Computed values

CaMg in Pm-3m, No. 221; PBEsol with the coupling to phonons; Sommerfeld coefficient 5.02 mJ/(mol K²)
Sr2CeIrO6 in P21/c, No. 14; PBE; maximum local moment m_max 0.46 μ_B; saturation magnetic polarisation J_s 0.08 T; spin polarization ratio at the Fermi energy (absolute value) 81 %; energy change from FM to the most stable non-FM ordering 5 meV per magnetic atom